Simulation summary

Calculations on Mg6Cd2SeS7 (P3m1) (temperature: 300) with Boltzmann equation in r2SCAN yield a direction-averaged lattice contribution to the thermal conductivity at 300 K from Boltzmann transport theory at the r2SCAN level of 10.36 W/m·K, a κ_lat along the lowest-conductivity axis (T = 300 K, r²SCAN) of 2.49 W/m·K, a maximum-to-minimum directional phonon thermal conductivity ratio at 300 K from the r²SCAN functional of 5.7, a mean relative phonon linewidth at 300 K (r2SCAN) of 1.0 % and a proportion of κ_L due to wave-like phonon tunnelling at 300 K (Boltzmann equation, r2SCAN) of 1.60 %. With Boltzmann equation in r2SCAN+rVV10, we obtain for rhombohedral Ba2Pr3As4Br (R-3m, No. 166) (temperature: 300) (remark: without scattering by electrons) a direction-averaged lattice contribution to the thermal conductivity at 300 K from Boltzmann transport theory at the r2SCAN level of 3.76 W/m·K, a minimum over directions of the lattice thermal conductivity (LTC) at 300 K using r²SCAN with a dispersion correction of 2.27 W/m·K and a κ_L,max/κ_L,min (r2SCAN+vdW, 300 K) of 2. With Boltzmann equation in r2SCAN, we obtain for tetragonal BeGeN2 (I-42d, No. 122) (temperature: 300) a direction-averaged lattice contribution to the thermal conductivity at 300 K from Boltzmann transport theory at the r2SCAN level of 78.85 W/m·K, a κ_lat along the lowest-conductivity axis (T = 300 K, r²SCAN) of 74.2 W/m·K, a max-to-min anisotropy ratio of the phonon thermal conductivity at 300 K from r²SCAN BTE calculations of 1.19, a mean relative phonon linewidth at 300 K (BTE, r2SCAN) of 0.23 % and a proportion of κ_L due to wave-like phonon tunnelling at 300 K (Boltzmann equation, r2SCAN) of 0.39 %. Calculations on tetragonal ZnSi7P2 (I-4m2, No. 119) (temperature: 300, grain: 20) with Boltzmann equation in r2SCAN yield a direction-averaged lattice contribution to the thermal conductivity at 300 K from Boltzmann transport theory at the r2SCAN level of 39.66 W/m·K, a lowest directional κ_L at 300 K (r2SCAN, phonon BTE) of 21.61 W/m·K, a max-to-min anisotropy ratio of the phonon thermal conductivity at 300 K from r²SCAN BTE calculations of 2.25, a mean relative phonon linewidth at 300 K (BTE, r2SCAN) of 0.44 %, a proportion of κ_L due to wave-like phonon tunnelling at 300 K (Boltzmann equation, r2SCAN) of 0.36 % and a r2SCAN orientationally averaged lattice thermal conductivity κ_lat for 20 nm grains at 300 K of 6.96 W/m·K. Calculations on Pd3SnO8 (P2/m) (temperature: 300) with Boltzmann equation in r2SCAN yield a direction-averaged lattice contribution to the thermal conductivity at 300 K from Boltzmann transport theory at the r2SCAN level of 50.92 W/m·K, a mean relative phonon linewidth at 300 K (r2SCAN) of 0.4 % and a proportion of κ_L due to wave-like phonon tunnelling at 300 K (Boltzmann equation, r2SCAN) of 1.53 %. With Boltzmann equation in r2SCAN, we obtain for monoclinic PtSnO4 (P2/m, No. 10) (temperature: 300) a direction-averaged lattice contribution to the thermal conductivity at 300 K from Boltzmann transport theory at the r2SCAN level of 35.66 W/m·K, a κ_lat along the lowest-conductivity axis (T = 300 K, r²SCAN) of 3.51 W/m·K, a maximum-to-minimum directional phonon thermal conductivity ratio at 300 K from the r²SCAN functional of 21.7, a mean relative phonon linewidth at 300 K (r2SCAN) of 0.5 % and a proportion of κ_L due to wave-like phonon tunnelling at 300 K (Boltzmann equation, r2SCAN) of 1.00 %. With Boltzmann equation in r2SCAN+rVV10, we obtain for tetragonal Ba4Bi2Te (I-42d, No. 122) (temperature: 300) a direction-averaged lattice contribution to the thermal conductivity at 300 K from Boltzmann transport theory at the r2SCAN level of 1.00 W/m·K, a lowest directional κ_L at 300 K (r2SCAN, phonon BTE) of 0.98 W/m·K, a max-to-min anisotropy ratio of the phonon thermal conductivity at 300 K from r²SCAN BTE calculations of 1.06, a mean relative phonon linewidth at 300 K (BTE, r2SCAN) of 1.59 % and a proportion of κ_L due to wave-like phonon tunnelling at 300 K (Boltzmann equation, r2SCAN) of 14.23 %. With Boltzmann equation in r2SCAN, we obtain for monoclinic Mg2AlF7 (C2/m, No. 12) (temperature: 300, grain: 20) a direction-averaged lattice contribution to the thermal conductivity at 300 K from Boltzmann transport theory at the r2SCAN level of 7.56 W/m·K, a lowest directional κ_L at 300 K (r2SCAN, phonon BTE) of 3.32 W/m·K, a max-to-min anisotropy ratio of the phonon thermal conductivity at 300 K from r²SCAN BTE calculations of 3.63, a mean relative phonon linewidth at 300 K (BTE, r2SCAN) of 2.74 %, a proportion of κ_L due to wave-like phonon tunnelling at 300 K (Boltzmann equation, r2SCAN) of 7.85 % and a r2SCAN orientationally averaged lattice thermal conductivity κ_lat for 20 nm grains at 300 K of 4.1 W/m·K.